We ran r2SCAN+rVV10 on a substrate-free (0001) slab of 6 cation planes cut from hexagonal La₂O₃ (space group P-3m1) (indexed on a 3.9 × 3.9 × 6.1 Å cell, 2×2 cell, bare, doped with 1 Hf for La and 1 N for O per 53 Å² cell, dopants in the second cation layer) (remark: not checked against measurements) and found that its mean effective coordination number of Hf is 5.0, its mean bond length of Hf is 2.082 Å, its mean Bader charge of Hf is 2.45 e, its mean number of cations bound to N is 5, its mean bond length of N is 2.550 Å and its mean Bader charge of N is -1.75 e.